First-principles data

ordered HfSe0.4S2.6 [P2_1/m, monoclinic] | a calculation of effective masses (r2SCAN on HSE06+D3's structure, without spin-orbit coupling) | energy separation between the VBM and the opposite-spin valence band edge: 0.00 eV
YSbO4 [P2/c, monoclinic] | a calculation of effective masses (r2SCAN on HSE06's structure, without spin-orbit coupling) | energy separation between the VBM and the opposite-spin valence band edge: 0.00 eV
KTaN2 [I-42d, tetragonal] | a calculation of effective masses (r2SCAN on HSE06's structure, without spin-orbit coupling) | energy separation between the VBM and the opposite-spin valence band edge: 0.00 eV
Tl2HgSiS4 [I-42m, tetragonal] | a calculation of effective masses (r2SCAN on HSE06's structure, without spin-orbit coupling) | energy separation between the VBM and the opposite-spin valence band edge: 0.00 eV | mean m* of the heavier charge carrier (r²SCAN): 1.42 m₀
Ba2Si (dibarium silicide) [Pnma, orthorhombic] | a calculation of effective masses (r2SCAN on HSE06's structure, without spin-orbit coupling) | energy separation between the VBM and the opposite-spin valence band edge: 0.00 eV | mean m* of the heavier charge carrier (r²SCAN): 0.47 m₀
Ba4TiSn3O12 [Im-3m, cubic] | a calculation of effective masses (r2SCAN on HSE06's structure, without spin-orbit coupling) | energy separation between the VBM and the opposite-spin valence band edge: 0.00 eV
GaSn2TaO6 [R3, rhombohedral] | a calculation of effective masses (r2SCAN on HSE06's structure, without spin-orbit coupling) | energy separation between the VBM and the opposite-spin valence band edge: 0.00 eV
Na4LiAlS4 [I222, orthorhombic] | a calculation of effective masses (r2SCAN on HSE06's structure, without spin-orbit coupling) | energy separation between the VBM and the opposite-spin valence band edge: 0.00 eV
rhombohedral double perovskite Ba2BiSbO6 | a calculation of effective masses (r2SCAN on HSE06's structure, without spin-orbit coupling) | energy separation between the VBM and the opposite-spin valence band edge: 0.00 eV
NaLaSe2 [R-3m, rhombohedral] | a calculation of effective masses (r2SCAN on HSE06's structure, without spin-orbit coupling) | energy separation between the VBM and the opposite-spin valence band edge: 0.00 eV | mean m* of the heavier charge carrier (r²SCAN): 1.42 m₀
RhTe6Cl3 [R-3c, rhombohedral] | r2SCAN+D4 | energy separation between the VBM and the opposite-spin valence band edge: 0.00 eV
RhPS [Pca2_1, orthorhombic] | a calculation of effective masses (r2SCAN on HSE06's structure, without spin-orbit coupling) | energy separation between the VBM and the opposite-spin valence band edge: 0.00 eV
HfSe2S [P2_1/m, monoclinic] | a calculation of effective masses (r2SCAN on HSE06+D3's structure, without spin-orbit coupling) | energy separation between the VBM and the opposite-spin valence band edge: 0.00 eV
Li5Al3Si2P2 [P-4m2, tetragonal] | a calculation of effective masses (r2SCAN on HSE06's structure, without spin-orbit coupling) | energy separation between the VBM and the opposite-spin valence band edge: 0.00 eV | mean m* of the heavier charge carrier (r²SCAN): 0.37 m₀
ordered GaI0.5Br0.5 [Amm2, orthorhombic] | r2SCAN+D4 | energy separation between the VBM and the opposite-spin valence band edge: 0.00 eV